monoclinic ZrO2 (P21/c), As_O, charge 0, spin 1/2, on the O site with 3 Zr at a mean 2.09 Å, about C1 symmetry, nucleus: O with 4 Zr at 2.18 to 2.27 Å, 2.81 Å from the atom with the most spin / hybrid DFT (HSE06) (remark: this charge is never the stable one) / principal component of A(¹⁷O) with the smallest absolute value: -30.8 MHz / ¹⁷O A-tensor eigenvalue of intermediate magnitude: -30.8 MHz / principal component of A(¹⁷O) with the largest absolute value: -60.5 MHz / core-polarization contribution to the ¹⁷O isotropic hyperfine coupling constant: 7.92 MHz
CoSi2 (Fm-3m), fluorite-type structure, in uniaxial strain normal to (110), lateral lattice held / DFT (r2SCAN) / energy relative to the unstrained structure at 1.2% tensile strain: 1.6 meV/atom / energy relative to the unstrained structure at 3% tensile strain: 10.5 meV/atom / energy relative to the unstrained structure at 6% tensile strain: 41.1 meV/atom / energy relative to the unstrained structure at 9% tensile strain: 88.5 meV/atom / energy relative to the unstrained structure at 12% tensile strain: 148.8 meV/atom
bare Cr2O3(01-12) surface, reaction Cr* + Al(CH3)3(g) → [1 Al in Cr's place]* + Cr(CH3)3(g) at a top Cr atom (originally bonded to 5 O), 1.32 nm² cell / rev-vdW-DF2//r²SCAN+rVV10 (remark: not checked against measurements) / ΔE of the conversion reaction: 0.40 eV
isolated neutral Cd–W atom pair, lowest electronic state found, the interaction energy over the bare nuclei's repulsion / scalar-relativistic r²SCAN (remark: not checked against measurements; lacks spin-orbit coupling, which matters here) / screening function Φ(R = 1.8 Å): 0.000356 / screening function Φ(R = 2 Å): 0.000163 / screening function Φ(R = 2.2 Å): 5.76e-05 / screening function Φ(R = 2.4 Å): 2.84e-06 / screening function Φ(R = 2.6 Å): -2.29e-05
B1 MgO, B_i / DD-RSH-CAM (remark: a lower state may be missing; a charge may not be stable; the host's gap may be too wide; this method missed its lab check) / (2−/3−) CTL above the VBM: 8.50 eV / (2−/3−) CTL below the CBM: 0.03 eV
HfO2:(Al,Ta) in the polar Pca2₁ phase, on 3.12% and 3.12% of cation sites respectively, stress-free, one quasi-random Hf30AlTaO64 cell, uniform polarization reversal through the tetragonal structure / DFT (r2SCAN) (remark: the same calculation in r2SCAN+rVV10 missed its lab check; the tetragonal structure is distorted; real films switch at far lower fields) / intrinsic E_c from the steepest slope of the path (forward): 14.6 MV/cm / intrinsic E_c from the steepest slope of the path (backward): 15.3 MV/cm
surface Si vacancy on Ni/Si-terminated NiSi(010) (MnP structure), ideal cut / RPBE + transition-state theory with r²SCAN vibrations (remark: the same calculation in r2SCAN missed its lab check on pure metals' adatoms; its lowest form is 2 × Si vacancy plus Si on Ni's site plus Ni adatom; a lower form of the defect may exist; this ideal face wouldn't be stable in equilibrium) / log10 of the in-plane defect diffusivity perpendicular to [100] in cm²/s at 300 °C: -9.2 / log10 surface mass diffusivity δD [cm³/s], stoichiometric crystal, across [100], 100 °C: -29.7 / log10 surface mass diffusivity δD [cm³/s], stoichiometric crystal, across [100], 300 °C: -22.4 / log10 surface mass diffusivity δD [cm³/s], stoichiometric crystal, across [100], 400 °C: -20.4
gas-phase reaction WCl5(OtBu) → WCl5 + OtBu / a collision-limit estimate on r²SCAN-D4//PBE0-D3(BJ) (remark: not checked against measurements; spin-orbit coupling is treated only roughly) / log10 of the upper limit to the high-pressure-limit rate constant (s⁻¹) at 200 °C: -12.7 / log10 of the upper limit to the high-pressure-limit rate constant (s⁻¹) at 300 °C: -7.1 / log10 of the upper limit to the high-pressure-limit rate constant (s⁻¹) at 400 °C: -3.1
Ti at the coincidence interface of Mo(110) with Ti-terminated TiN(111), one solute atom per 0.98 nm², matched at 14:13 surface cells, rotated by 0.8°, TiN strained by 0.2% and -2.7% / RPBE (remark: not checked against measurements; an idealized interface, with no sites tried inside the TiN) / impurity segregation energy from substitutional solution in bulk molybdenum, energetically most favourable site (negative if bound): 0.14 eV
gas-phase dissociative electron attachment e⁻ + HfCp2(NH2) → HfCp2⁻ + NH2 / PBE0-D3(BJ)//ωB97X-D3(BJ) (remark: not checked against measurements) / thermochemical reaction threshold ΔE(0 K): 4.13 eV
Cl substituting on the W site at the (211) twin interface in C11b-type WSi2, one solute atom per 0.85 nm² / DFT (PBEsol) (remark: not checked against measurements; the solute relaxes over 1 Å off that site) / impurity segregation energy at the most favourable site with respect to a substitutional lattice site in bulk WSi2 (negative = exothermic): -1.93 eV
CH3CH2CH2CH3 on Al-terminated Al3Ti(110) / optB88-vdW//rev-vdW-DF2 (remark: the same calculation in rev-vdW-DF2 missed its lab check) / surface binding energy of the adsorbate, E_b (negative if bound): -0.43 eV / E_form using CH4 gas and H2 gas as references: 1.53 eV
amorphous InGaZnO4 (cooled at 270 K/ps), O atom (bonded to 1 In and 2 Ga; to 1 In, 1 Ga and 1 Zn without the defect; 2.35 Å from the defect) at an O vacancy holding two H (charge +2; as one H on metal and a hydroxyl; the missing O was bonded to 2 In and 2 Zn; nearest metals Zn at 1.7 Å, Zn at 1.9 Å, In at 2.9 Å, In at 3.4 Å and Ga at 3.5 Å) / DFT (r2SCAN) (remark: not checked against measurements; a learned potential made the glass; includes a lasting rearrangement of the glass; without the cell's charged background, about 0.2 eV higher per unit of positive charge; with the core hole its sign may differ) / initial-state O 1s core-level binding energy shift relative to the O average in the defect-free film: -0.23 eV / O 1s BE shift (initial state only, same atom, defective minus pristine): 0.55 eV
gas-phase reaction TiCp2(OiPr)2 → TiCp2(OH)(OiPr) + propene / PBE0-D3(BJ) / modulus of the imaginary harmonic frequency of the transition structure: 1146 1/cm / R_TS(C-H) for bond breaking: 1.636 Å / R_TS(O-C) for bond breaking: 1.610 Å / transition-state O-H bond length (bond being formed): 1.089 Å
chlorinated (0001) face of α-phase Al2O3 with surface densities of 5.1 nm⁻² for terminal Cl and 5.1 nm⁻² for μ-OH, etch step *AlCl + *O + HF(g) + HF(g) → *AlCl-F + *O-H + HF(g) (HF splitting its H-F bond over AlCl and O, with a second HF as the proton's relay), 1.37 nm² cell / RPBE//r²SCAN+rVV10 (remark: not checked against measurements) / E(slab with both reactants co-adsorbed) − E(slab) − ΣE(isolated molecules): 0.07 eV / reaction energy ΔE_r (free reactants → free products): 0.02 eV / ΔE_r for the most favorable site identified (isolated reactants → isolated products): -0.10 eV / ΔE (separated reactants → adsorbed products): -0.04 eV / E_des of the gaseous product: 0.06 eV
non-crystalline SiC hydrogenated to 42 at.% H (cell formula Si40C44H60), reaction Si-C + H2 → Si-H + H-C of one molecule with one Si-C bond, mean over 3 typical bonds / rev-vdW-DF2 on r²SCAN+rVV10 geometries (remark: barely checked against measurements; the glass is a bond-switching model; probably about 0.2 eV too low, to judge by coupled cluster on molecules) / barrier height ΔE‡ relative to the infinitely separated molecule and glass: 2.76 eV / energy barrier relative to the most stable pre-reaction complex at the bond: 2.73 eV